{"formula": "TiBaSe3", "sg": "P63/mmc", "xc": "r2SCAN+rVV10", "remark": "has imaginary modes", "minimum phonon frequency (negative if imaginary) [cm-1]": -103}
{"formula": "RhO2", "sg": "P42/mnm", "xc": "r²SCAN", "mean coefficient of linear thermal expansion at 1000 K [×10⁻⁶ K⁻¹]": 5.6, "mean coefficient of linear thermal expansion at 1300 K [×10⁻⁶ K⁻¹]": 5.5}